First-principles data

* C diffusion in bulk Cu: rev-vdW-DF2 (remark: the same calculation in r2SCAN missed its lab check) ΔE_sub of C relative to the most stable C state there 1.00 eV, relative energy of interstitial C, referenced to the most stable C state there 0.00 eV